Calculated properties

- Mg5In2 in C2/m, +1% biaxial strain in the (100) plane: GGA-PBEsol volume 22.9 Å³/atom
- ZrTiSn₂S₈ in P2/m, No. 10: PBE+D3(BJ) volume 21.4 Å³/atom